underdense amorphous InGaZnO₄ of density 4.75 g/cm³, O atom (bonded to 3 Ga at 1.84 to 1.96 Å), melt-quench model no. 6, without defects
functional: r2SCAN meta-GGA
remark: such values missed their lab check; a learned potential made the glass
quadrupole coupling C_Q of ¹⁷O: 5.22 MHz
field-gradient asymmetry η: 0.42